Simulation summary

compound, case, functional, remark, principal ²⁷Al hyperfine value (smallest in size) [MHz], principal ²⁷Al hyperfine value (middle in size) [MHz], principal ²⁷Al hyperfine value (largest in size) [MHz]
α-aluminum oxide, "La_Al defect, charge +2, spin 1, about C1 symmetry, nucleus: Al with 5 O at 1.78 to 2.01 Å, 2.25 Å from the atom with the most spin, mean of 2 alike", HSE06, the isotropic part lacks core polarization, -9.66, -9.98, -10.4
wurtzite aluminum nitride, "V_N defect, charge +2, spin 1/2, about C3v symmetry, nucleus: Al with 4 N at 1.88 to 1.89 Å, 3.14 Å from the atom with the most spin", HSE06, the isotropic part lacks core polarization, 8.82, 8.82, 9.97
m-hafnia, "Al_Hf defect, charge 0, spin 1/2, about C1 symmetry, nucleus: Al with 6 O at 1.85 to 2.10 Å, part of the defect, 2.1 Å from the atom with the most spin", HSE06, "a lower, rearranged state exists; the isotropic part lacks core polarization", -13.3, -15.8, -15.9